compound; case; method; remark; ¹⁷O NMR quadrupolar coupling parameter C_Q [MHz]; quadrupolar asymmetry
a-InGaZnO₄ (cooling rate 270 K/ps); "O atom (bonded to 3 In and 1 Ga; 3.13 Å from the defect) at an O vacancy holding two H (charge 0; as two H on metals; the missing O was bonded to 2 In, 1 Ga and 1 Zn; nearest metals Ga at 1.8 Å, In at 2.2 Å, In at 2.3 Å, Zn at 2.3 Å and In at 3.6 Å)"; r2SCAN; "such values missed their lab check; a learned potential made the glass"; 1.97; 0.61
indium gallium oxide (amorphous, 1 In per 1 Ga); O atom (bonded to 2 In and 1 Ga at 1.87 to 2.21 Å), defect-free quenched configuration #1; r2SCAN; "such values missed their lab check; a learned potential made the glass"; 3.82; 0.24